## Ca2NiSi3 [Fddd, no. 70]
DFT-PBEsol results
B0: 76 GPa

## Ni4CdGa3Pb [P4/nmm, no. 129]
DFT-PBEsol results
B0: 114 GPa